DFT results

formula, space group, functional, remark, static ε_r, experiment
PrZr2F11, Ibam, DFT-r2SCAN, -, 7.8, -
GeNb2O6, R3, DFT-r2SCAN, -, 41.7, -
Ba2MnSi2O7, P-421m, r²SCAN+U and HSE06, -, 8.4, -
HfO2, Pca21, DFT-r2SCAN, -, 21.7, "HfO2 (orthorhombic ferroelectric, Pca21): static permittivity = 30 (approximate value, polycrystalline film)"
Ge-fresnoite (Ba2TiGe2O8), P4bm, DFT-r2SCAN, -, 21.2, -
Ti2O(PO4)2·2H2O, P-1, DFT-r2SCAN, -, 11.6, -
Sr3MgSiN4, Pnna, DFT-r2SCAN, -, 15.4, -
SrMnAsF, P4/nmm, r²SCAN and HSE06, -, 12.3, -
Sr2Ru7O18, P-1, PBEsol+U, -, 27.2, -
AgNiFeF6, P-31c, r²SCAN+U and HSE06, -, 6.1, -
SrAl2SiO6, C2/c, DFT-r2SCAN, -, 7.9, -
Zn2SiSe4, I-42m, DFT-r2SCAN, -, 9.0, -
CaAgBiS3, P21/m, DFT-r2SCAN, -, 52.2, -
InTaO3, C2/m, DFT-r2SCAN, -, 40.6, -
BaAg2TiS4, I222, DFT-r2SCAN, -, 15.1, -
Sr3Ga3Ge2SbO14, P321, DFT-r2SCAN, -, 13.1, -
Ca3Ga2P4, C2/c, DFT-r2SCAN, -, 18.6, -
monoclinic Dy2O3, C2/m, DFT-r2SCAN, -, 21.3, "Dy2O3 (cubic, Mn2O3 type, Ia-3): static permittivity = 11.1"
elpasolite Cs2NaSmCl6, -, r²SCAN and r²SCAN+rVV10, has imaginary modes, 8.2, -
MgSc2O4, Fd-3m, DFT-r2SCAN, -, 13.9, -
Al2(CN2)3, R-3c, DFT-r2SCAN, -, 8.6, -
Ag2HgSiSe2S2, C2, DFT-r2SCAN, -, 14.0, -
Cs3Na2SnP3, Cmce, r²SCAN and r²SCAN+rVV10, -, 10.7, -
HoSF, P4/nmm, DFT-r2SCAN, -, 15.3, -
SnP2S6, R3, r²SCAN and r²SCAN+rVV10, -, 10.0, -
Ta3W(PO4)6, R3, r²SCAN+U and HSE06, -, 9.0, -
PrEr3S6, P21/m, DFT-r2SCAN, -, 15.4, -
Ga2Si2O7, P21/c, DFT-r2SCAN, -, 8.1, -
CaW2O6, C2/m, r²SCAN+U and HSE06, -, 15.1, -
Sr2ZrTiO6, I4/m, DFT-r2SCAN, has imaginary modes, 74.5, -
AgAl3As2Se2, P-4m2, DFT-r2SCAN, -, 9.2, -
K2ZrO3, Pnma, DFT-r2SCAN, -, 8.6, -